According to MS-B86bl, a neutral niobium monovacancy (VNb) (next to 3 Al, 3 Co, 9 Fe and 1 Nb) in Al1 Co1 Fe7 Nb3 (space group P3m1) (36-atom cell, μ$_i$ = μ$_i$(pure element)) (remark: not the ground state; doubtful: it includes the strain energy of another functional's geometry) has an E$_{form}$ of 3.4 eV.

According to r²SCAN, a neutral Ge vacancy (site 2 of 7) in Ge7Si (space group Pm) (32-atom cell, Si-rich) has an E$_{form}$ of 3.0 eV.

At the r²SCAN+D3(BJ) level, a neutral sulfur monovacancy (VS) (site 2 of 4) in Hf3 Nb1 S8 (space group P$\bar{3}$m1) (36-atom cell, μ$_i$ = μ$_i$(pure element)) shows an E$_{form}$ of 2.0 eV.

At the GGA-PBEsol level, a neutral Cr interstitial in TiCrC (space group R3m) (36-atom cell, from the pure elements) shows an E$_{form}$ of 2.8 eV.

At the r²SCAN level, a neutral Sn vacancy in RaAg2SnS4 (space group I222) (32-atom cell, from the pure elements) shows an E$_{form}$ of 5.7 eV.

According to MACE-MPA-0 (machine-learned potential), a neutral zinc monovacancy (VZn) in Ba2 Cl2 O2 Zn1 (space group C2/m) (28-atom cell, μ$_i$ = μ$_i$(pure element)) has an E$_{form}$ of 3.4 eV.

According to r²SCAN, a neutral arsenic monovacancy (VAs) (site 4 of 5) in Al7 As5 P2 (space group Cm) (42-atom cell, μ$_i$ = μ$_i$(pure element)) has an E$_{form}$ of 4.5 eV.

According to HSE, neutral antisite rhenium on the selenium sublattice (site 4 of 4) in ReWNb2Se8 (space group Pmm2, orthorhombic) (24-site supercell, all Δμ = 0 relative to the elemental phases) (remark: doubtful: it includes the strain energy of another functional's geometry) has an E$_{form}$ of 4.6 eV.

According to HSE, a neutral zinc monovacancy (VZn) in La1 Sc1 Zn4 (space group F$\bar{4}$3m) (24-atom cell, μ$_i$ = μ$_i$(pure element)) (remark: doubtful: it includes the strain energy of another functional's geometry) has an E$_{form}$ of 1.4 eV.

At the PET-MAD-S 1.6 (machine-learned potential) level, a neutral magnesium monovacancy (VMg) in Mg1 Sr1 Zn1 (space group P31m) (27-atom cell, μ$_i$ = μ$_i$(pure element)) shows an E$_{form}$ of 0.9 eV.

According to SevenNet-0 (machine-learned potential), a neutral La vacancy in LaScAl2 (space group Fm-3m) (32-atom cell, from the pure elements) has an E$_{form}$ of 0.6 eV.

According to GGA-PBEsol, a neutral tellurium-on-cadmium antisite defect (TeCd) (site 3 of 4) in Cd2 Se3 Te1 Zn2 (space group Pm) (32-atom cell, μ$_i$ = μ$_i$(pure element)) (remark: doubtful) has an E$_{form}$ of 2.7 eV.